Calculated properties

Q: What does r2SCAN give for AgLi<sub>8</sub> [I4/mmm, No. 139]?
A: The density of states N(E) averaged over approximately E<sub>F</sub> ± 0.2 eV is 0.429 states/eV per atom.

Q: What does r2SCAN give for CuPtNi<sub>2</sub>Al<sub>2</sub> [Amm2, No. 38] (under uniaxial strain of +1.6% in the [001] direction)?
A: The density of states N(E) averaged over approximately E<sub>F</sub> ± 0.2 eV is 0.414 states/eV per atom, the energy difference ΔE with respect to the unstrained lattice is 1.368 meV atom⁻¹ and the longitudinal stress in uniaxial tension (+) or compression (−) is 2.193 GPa.

Task: estimate the LDA result for Hf5ZrO3 [R3].
Answer: density of states N(E) averaged over approximately E<sub>F</sub> ± 0.2 eV 0.255 states/eV per atom

Task: estimate the PBEsol result for InSe [I4/mmm, No. 139] ((001) biaxial strain, ε = +1%).
Answer: density of states N(E) averaged over approximately E<sub>F</sub> ± 0.2 eV 0.146 states/eV per atom, energy difference ΔE with respect to the unstrained lattice 1.746 meV atom⁻¹ and average in-plane normal stress (+ tensile, − compressive) 1.177 GPa

Q: What does r2SCAN give for CdO [Fm-3m] (-3% uniaxial strain along [001])?
A: The density of states N(E) averaged over approximately E<sub>F</sub> ± 0.2 eV is 0.030 states/eV per atom, the energy difference ΔE with respect to the unstrained lattice is 5.901 meV atom⁻¹ and the longitudinal stress in uniaxial tension (+) or compression (−) is -4.995 GPa.

Q: What does LDA give for TiMoCN [R3m, No. 160]?
A: The density of states N(E) averaged over approximately E<sub>F</sub> ± 0.2 eV is 0.382 states/eV per atom and the mean Fermi velocity ⟨v<sub>F</sub>⟩ is 5.372 10⁵ m/s.

Q: What does BEEF-vdW give for La<sub>3</sub>LuBiSb<sub>3</sub> [Amm2, No. 38] ((001) biaxial strain, ε = +0.75%)?
A: The density of states N(E) averaged over approximately E<sub>F</sub> ± 0.2 eV is 0.121 states/eV per atom.

Q: What does LDA give for Ta<sub>2</sub>Mo<sub>5</sub> [I4/mmm, No. 139]?
A: The density of states N(E) averaged over approximately E<sub>F</sub> ± 0.2 eV is 0.509 states/eV per atom.

Task: estimate the N12 result for Pt<sub>3</sub>GeS<sub>4</sub> [Pmm2, No. 25].
Answer: density of states N(E) averaged over approximately E<sub>F</sub> ± 0.2 eV 0.522 states/eV per atom

Task: estimate the MS-PBEl result for Ag3InSnBi [R3] (+4.5% shear strain between [0001] and [1-100]).
Answer: density of states N(E) averaged over approximately E<sub>F</sub> ± 0.2 eV 0.355 states/eV per atom

Task: estimate the PBEsol result for Co<sub>2</sub>LiSi [Fm-3m, No. 225] (constrained to the Co<sub>2</sub>FeSi lattice).
Answer: density of states N(E) averaged over approximately E<sub>F</sub> ± 0.2 eV 0.676 states/eV per atom, mean Fermi velocity ⟨v<sub>F</sub>⟩ 3.432 10⁵ m/s, VRH shear modulus G 100.2 GPa, aggregate Young's modulus Y (VRH) 240.0 GPa, elastic stiffness coefficient c<sub>11</sub> 248.4 GPa and elastic stiffness coefficient c<sub>12</sub> 73.87 GPa

Task: estimate the vdW-DF3-opt1 result for GeSi<sub>4</sub>C<sub>4</sub>Sn [Cm, No. 8].
Answer: density of states N(E) averaged over approximately E<sub>F</sub> ± 0.2 eV 0.082 states/eV per atom

Q: What does PBEsol give for Ca<sub>2</sub>Ni<sub>4</sub>AgSn<sub>3</sub> [P-4m2, No. 115]?
A: The density of states N(E) averaged over approximately E<sub>F</sub> ± 0.2 eV is 0.649 states/eV per atom.

Q: What does PBEsol give for Sc<sub>3</sub>NbMn<sub>4</sub> [Pmmm, No. 47]?
A: The density of states N(E) averaged over approximately E<sub>F</sub> ± 0.2 eV is 1.271 states/eV per atom, the spin polarization near the Fermi level is -75.80 % and the max. atomic spin moment m<sub>s</sub> is 1.818 μ_B.

Q: What does revTPSS give for PtNO<sub>2</sub>F<sub>6</sub> [Cmmm, No. 65]?
A: The density of states N(E) averaged over approximately E<sub>F</sub> ± 0.2 eV is 0.626 states/eV per atom, the spin polarization near the Fermi level is -84.30 % and the max. atomic spin moment m<sub>s</sub> is 0.465 μ_B.

Q: What does PBEsol give for AgIn [P4mm, No. 99] (initial space group P4mm) (remark: doubtful)?
A: The density of states N(E) averaged over approximately E<sub>F</sub> ± 0.2 eV is 0.380 states/eV per atom.

Task: estimate the PBEsol result for InGa<sub>3</sub>BAs<sub>5</sub> [R3m, No. 160] (under 4 GPa) (remark: doubtful: the average over energy may be far from the value at the Fermi level itself, and can even change the other way).
Answer: density of states N(E) averaged over approximately E<sub>F</sub> ± 0.2 eV 0.036 states/eV per atom

Task: estimate the PBEsol result for Hf<sub>6</sub>Bi<sub>2</sub>As [P-62m, No. 189] (constrained to the Hf<sub>6</sub>Sb<sub>2</sub>As lattice).
Answer: density of states N(E) averaged over approximately E<sub>F</sub> ± 0.2 eV 0.685 states/eV per atom, VRH shear modulus G 52.70 GPa, aggregate Young's modulus Y (VRH) 140.9 GPa, elastic stiffness coefficient c<sub>11</sub> 209.5 GPa, elastic stiffness coefficient c<sub>12</sub> 125.0 GPa and elastic stiffness coefficient c<sub>13</sub> 111.5 GPa

Task: estimate the LDA result for BaCu4As2 [R-3m] (-0.8% biaxial strain in the (0001) plane).
Answer: density of states N(E) averaged over approximately E<sub>F</sub> ± 0.2 eV 0.271 states/eV per atom

Q: What does PBEsol give for InB<sub>2</sub>Sb<sub>3</sub> [Imm2, No. 44]?
A: The density of states N(E) averaged over approximately E<sub>F</sub> ± 0.2 eV is 0.129 states/eV per atom.

Q: What does HSE06 give for Sc<sub>2</sub>Pb<sub>3</sub>Ge [Pm, No. 6]?
A: The density of states N(E) averaged over approximately E<sub>F</sub> ± 0.2 eV is 0.433 states/eV per atom.

Task: estimate the HISS result for Fe<sub>3</sub>Co<sub>4</sub>Si<sub>2</sub> [P-3m1, No. 164].
Answer: density of states N(E) averaged over approximately E<sub>F</sub> ± 0.2 eV 0.249 states/eV per atom, spin polarization near the Fermi level -14.70 % and max. atomic spin moment m<sub>s</sub> 3.279 μ_B

Q: What does PBEsol give for ZnPd<sub>2</sub>In [Fm-3m, No. 225]?
A: The density of states N(E) averaged over approximately E<sub>F</sub> ± 0.2 eV is 0.368 states/eV per atom, the mean Fermi velocity ⟨v<sub>F</sub>⟩ is 9.652 10⁵ m/s, the VRH shear modulus G is 22.24 GPa, the aggregate Young's modulus Y (VRH) is 63.61 GPa, the elastic stiffness coefficient c<sub>11</sub> is 154.9 GPa and the elastic stiffness coefficient c<sub>12</sub> is 149.8 GPa.

Q: What does TASK give for Fe7Sn [I4/mmm]?
A: The density of states N(E) averaged over approximately E<sub>F</sub> ± 0.2 eV is 0.562 states/eV per atom, the spin polarization near the Fermi level is -50.73 % and the max. atomic spin moment m<sub>s</sub> is 2.871 μ_B.